Calculated properties

Q: What does optB88-vdW//rev-vdW-DF2 give for the bond-breaking step that turns adsorbed AlH(CH₃)F into adsorbed Al(CH₃)F plus hydrogen adatom on Al/Ir-terminated IrAl(110) (remark: the same calculation in rev-vdW-DF2 missed its lab check; a bond is so stretched that an adsorbate may be little more than its pieces; no saddle was found on the path)?
A: The top of the proposed energy profile, referenced to the adsorbed reactant is 0.24 eV.

Task: estimate the PBE0-D3(BJ)//ωB97X-D3(BJ) result for the gas-phase abstraction InF3 + CH3 → InF2 + CH3F.
Answer: enthalpy change of the reaction at 298 K -47.5 kJ mol⁻¹

Task: estimate the r2SCAN-D4/SMD//B3LYP-D4 result for Si-Si oxidation by H₂O₂(aq) at Si(OH)F-Si (edge of H-passivated Si10 cage, Si(100) cluster model) (3 additional explicit water molecules, 1 M etchant, stepwise oxidation) (remark: this method missed its lab check).
Answer: G(reactant complex) − G(separated reactants) at 25 °C 16.3 kJ mol⁻¹, free energy of the adduct intermediate relative to the isolated reactants at 25 °C 35.6 kJ mol⁻¹, ΔG(25 °C) for separated reactants → TS2 (Si–Si and O–O cleavage with Si–O formation and H transfer) 30.4 kJ mol⁻¹ and free energy of the product complex with respect to the isolated reactants at 25 °C -501.6 kJ mol⁻¹

Q: What does r2SCAN+rVV10 give for a C atom (in CH3; bonded to 3 H, and to Si of the surface) of reacted AlMe3 (split into C2H6Al (on Ge and Si) and CH3 (on Si)) on bare Si0.5Ge0.5(100), with buckled dimers (p(2×2)) (coverage 0.82 per nm²) (remark: one random arrangement of the alloy; other products may be lower)?
A: The bond length d(C-H) is 1.09 angstrom, the carbon–silicon bond distance to the surface is 1.88 angstrom and the height relative to the topmost heavy atom of the surface before adsorption is 1.3 angstrom.

Task: estimate the CCSD(T)//ωB97X-D3(BJ) result for the gas-phase dissociative ionization e⁻ + Me2NNH2 → (CH3)2NNH⁺ + H + 2 e⁻ (parent molecule: 1,1-dimethylhydrazine).
Answer: minimum energy thermochemically required for the reaction at 0 K 9.86 eV

Q: What does ωB97M-V//ωB97X-D3(BJ) give for the product complex for the gas-phase ligand-exchange reaction Al(CH₃)₂Cl + AlH₃ → AlH(CH₃)Cl + AlH₂(CH₃) (spin multiplicity 1) (remark: not checked against measurements)?
A: The relative enthalpy ΔH at 298 K (isolated reactants taken as zero) is -125.8 kJ mol⁻¹.

Q: What does r²SCAN give for the (10-12)[1-210] symmetric tilt grain boundary in hcp Re?
A: The distance from the center of the largest interstitial hole to the nearest nucleus is 1.94 angstrom.

Task: estimate the harmonic transition-state theory on RPBE//rev-vdW-DF2 result for splitting of chemisorbed Nb(CH₃)₃Cl into adsorbed Nb(CH₃)₃ and a chlorine adatom on Si-terminated NbSi₂(101̄2) (remark: the barrier may be far too high, as the path may not begin at the reactant's lowest pose).
Answer: lg(k_fwd/s⁻¹) at 200 °C 6.4, lg(k_fwd/s⁻¹) at 300 °C 7.4 and lg(k_fwd/s⁻¹) at 400 °C 8.2